First-principles data

When the C-Sr pair (C_O–Sr_Hf) in monoclinic hafnium(IV) oxide (defect charge +2, O site with CN = 3, C1 point symmetry) is calculated with RPBE at r2SCAN's lattice, the average C–O bond length over 2 bonds to the defect C is 1.334 angstrom.